Q: What does DFT (PBEsol) give for Mg2SnGeN4 (space group Pc) (-1% biaxial strain in the (001) plane)?
A: The hole mass (harmonic mean over directions) is 0.492 m_e, the energy relative to the unstrained cell is 1.967 meV/atom and the mean in-plane stress, positive in tension is -2.320 GPa.

Task: estimate the DFT (PBEsol) result for Li2ScSbS4 (space group C2/m).
Answer: hole mass (harmonic mean over directions) 0.576 m_e

Q: What does PBE+D3(BJ) give for CdSiO3 (space group No. 12) (in the unit cell of HgSiO3) (remark: doubtful)?
A: The hole mass (harmonic mean over directions) is 2.240 m_e.

Task: estimate the DFT (PBEsol) result for Hf2SnSiO8 (space group No. 119) (ε_biax = -4.5% in the (110) plane).
Answer: hole mass (harmonic mean over directions) 3.313 m_e, energy relative to the unstrained cell 48.76 meV/atom and mean in-plane stress, positive in tension -15.10 GPa

Q: What does RPBE+D3(BJ) give for Sn3S2Se4 (space group No. 146)?
A: The hole mass (harmonic mean over directions) is 0.596 m_e.

Q: What does DFT (PBEsol) give for CdMgZn2Se4 (space group No. 111) (ε_biax = +2.4% in the (110) plane)?
A: The hole mass (harmonic mean over directions) is 0.240 m_e.

Task: estimate the DFT (PBEsol) result for cubic perovskite SrTiO3 (remark: doubtful).
Answer: hole mass (harmonic mean over directions) 1.126 m_e

Q: What does revTPSS give for Li2ZrTeO6 (space group No. 146)?
A: The hole mass (harmonic mean over directions) is 2.576 m_e.